Computed values

hybrid DFT (HSE06) run on orthorhombic CsNaTiO3 (Cmcm, orthorhombic) finished: static dielectric constant κ = 10.9
r2SCAN0 run on monoclinic Y7ScO12 (C2/c, monoclinic) finished: static dielectric constant κ = 12.2